* amorphous Ga-Zn-O with Ga:Zn = 1:1, Ga atom (bonded to 4 O; 2.63 Å from the defect) at interstitial H (charge -1; as a hydroxyl; nearest metals Zn at 2.5 Å, Ga at 2.5 Å, Zn at 2.5 Å, Ga at 2.6 Å and Ga at 3.0 Å): LAK on r²SCAN geometries (remark: such values missed their lab check; a learned potential made the glass; metals trap two of the electrons; includes a lasting rearrangement of the glass) nuclear quadrupole coupling constant C_Q of ⁷¹Ga -10.0 MHz
* gaseous MoHCpCl2: ωB97M-V//ωB97X-D3(BJ) (remark: the singlet is spin-contaminated, so the true gap may be twice this) spin-state splitting (singlet minus triplet) 13.9 kJ/mol
* adsorbed SiH3Cl on the Si-terminated tetragonal-phase MoSi2(112) slab with a preadsorbed N(CH3)2 coverage of 4.0 nm⁻², slab area 1.24 × 10⁻¹⁴ cm² per cell: rev-vdW-DF2 net QTAIM charge on the adsorbate -0.01 e, adsorption-induced work function change 0.24 eV, harmonic ν_max of the adsorbate 2194 cm-1
* the aqueous cleavage of the Si-O bond of Si(OH)3-OH by HF2⁻, 6 further explicit waters, etchant at 1 mol/L, associative path: ωB97M-V/SMD//B3LYP-D4 (remark: this method missed its lab check) Δ‡G at 25 °C (greatest increase from the reactants or any preceding local minimum) 53.0 kJ/mol, per-bond log10 TST rate (rate in s⁻¹) for 1 M etchant at T = 25 °C 3.5, log10 of the dilute-limit bimolecular TST rate constant per bond in M⁻¹ s⁻¹ at 25 °C 3.5
* hexagonal lanthanum oxide, zirconium–vacancy defect pair (ZrLa–VO), charge 0, spin 1/2, on the O site with 4 La at a mean 2.39 Å, about Cs symmetry, nucleus: La with 7 O at 2.37 to 2.77 Å, 5.04 Å from the atom with the most spin: DFT-HSE06 (remark: this charge is never the stable one) local spin population from Voronoi analysis 0.034 electrons, p-orbital spin population in the atom's PAW sphere 0.001 electrons, d-orbital spin population in the atom's PAW sphere 0.014 electrons, f-electron spin density integrated over the atomic PAW sphere 0.005 electrons
* oxygen vacancy with an added fluorine atom near the interface of HfO2 deposited on GaN(0001), depth 0.8 Å in a-HfO2 from interface 1 with the Ga face (0001) of GaN: DFT-HSE06 (remark: one site in one model; includes a wider rearrangement of the stack; not checked against measurements) F binding energy (positive if bound) relative to interstitial F 4.2 Å into amorphous HfO2, Fermi level at the CBM of GaN 0.34 eV
* seventh intermediate in the aqueous cleavage of the Si-N bond of Si(NH2)2F-N(SiH3)2 (a cluster model of silicon nitride) by water (helped by NH3), 3 further explicit waters, etchant at 1 mol/L, associative path; at this point: adduct: ωB97M-V/SMD//B3LYP-D4 Si–N(leaving group) Wiberg bond index 0.35, IAO charge on the central Si atom 1.79 e, IAO partial charge of the leaving nitrogen atom -1.08 e
* tetragonal rutile tin dioxide, nitrogen–nitrogen defect pair (NO–NO), charge +2, spin 1, about C1 symmetry, nucleus: O with 3 Sn at 2.06 Å, 3.61 Å from the atom with the most spin: r²SCAN on HSE06 geometries (remark: in a test radical the isotropic part was over 25% off the all-electron value) ¹⁷O Fermi contact term -7.61 MHz, anisotropic ¹⁷O hyperfine coupling constant b (A∥ = a + 2b) -2.79 MHz